formula  space group  case  functional  remark  result
Pt2CuZn  No. 47  -  HSE06  -  computed band gap 0.0 eV
HfZr2Co9  No. 166  -  MACE-MPA-0 (machine-learned potential)  without LO-TO splitting  highest zone-center phonon 301 cm⁻¹
SrMgAg2In2  No. 164  -0.5% biaxial strain in the (0001) plane  BLYP  -  density of states within about 0.2 eV of the Fermi level 0.425 states/eV per atom
TiPt2Al5  No. 139  +2.4% uniaxial strain along [100]  PET-OMAD-S (machine-learned potential)  -  volume 15 Å³ per atom
CsNaMnH6  No. 216  -  PBEsol  -  magnetic moment 0.3 μB per atom
Nb4Mo2Si3Ge  No. 71  -  r2SCAN+D3(BJ)  -  formation energy -0.6 eV per atom
Y3Co4As4  Immm  -  r2SCAN+rVV10  -  formation energy -0.9 eV per atom
Sr2HfSbO6  No. 14  -  BLYP  doubtful: it includes the strain energy of another functional's geometry  formation energy -2.7 eV per atom
cubic perovskite BaNbO3  Pm-3m  at 3 GPa  PBEsol+DMFT  -  computed band gap 0.0 eV
Na2LiSbS4  No. 82  -  r2SCANh  -  computed smallest direct gap 3.232 eV
C4H12F2CuN20  P4nc  -  rVV10  -  magnetic moment 0.0 μB per atom
GeSe2  No. 122  at 8 GPa  PBEsol  -  volume 21 Å³ per atom